| Formula | Space group | Case | Functional | Remark | Result |
|---|---|---|---|---|---|
| GeSi7 | P3m1 | Si_i (q = 0) defect, 32-atom cell, Si-rich | PBEsol | doubtful | formation energy E_f 2.63 eV |
| In2AlSb3 (100) surface | I-4m2 | 4.5 Å film | PBE+D3 | - | E_vac − E_VBM 4.82 eV |